Computed values

compound; space group; system; experiment; functional; remark; enthalpy of formation [eV/atom]
orthorhombic FeS; Pnma; -; FeS (troilite, P-62c): formation enthalpy = -100 kJ/mol (298.15 K); PET-OMat-S (machine-learned potential); -; -0.3
CsNaSeO4; P-3m1; -; -; optB88-vdW; doubtful: it includes the strain energy of another functional's geometry; -1.5
AgAlC2O6; R-3; -; -; LDA; -; -1.9
SnSiGe2; Pmm2; -; -; MACE-MPA-0 (machine-learned potential); -; 0.1
Ba3Nb2SnO9; Cmmm; -; -; PBEsol; doubtful: it includes the strain energy of another functional's geometry; -2.8
rhombohedral Cs2LiO6Os2; R-3; -; -; SevenNet-l3i5 (machine-learned potential); doubtful: it relaxed to a cell whose proportions differ from the given one's by over 8%; -1.2
hexagonal BGaN2; P-6m2; -; -; SevenNet-l3i5 (machine-learned potential); doubtful: it includes the strain energy of another functional's geometry; 0.1
orthorhombic GeLi4P4Si; Amm2; -; -; SevenNet-l3i5 (machine-learned potential); doubtful: it relaxed to a cell whose proportions differ from the given one's by over 8%; -0.2
CrFe2Co2Ni7; P-4m2; -; -; vdW-DF-cx; -; 0.0
tetragonal Ba2CuSe6Te; I4/m; -; -; PBEsol; -; -0.8
rhombohedral Hg2IP; R3m; -; -; PBE; doubtful: it includes the strain energy of another functional's geometry; -0.1
orthorhombic MoNbS8W2; Pmm2; -; -; PBE; doubtful: it includes the strain energy of another functional's geometry; -0.9
monoclinic HfSi8Ti2Zr; Cm; -; -; AM05; doubtful: it includes the strain energy of another functional's geometry; -0.7
trigonal HfPtTe6V; P3m1; -; -; optB88-vdW; doubtful: it includes the strain energy of another functional's geometry; -0.4
A15 Cr3Pt; Pm-3n; input geometry: Pm-3n; -; PBEsol; -; 0.0
rhombohedral ordered HgS0.5Se0.5; R3m; -; -; PBE; doubtful; -0.2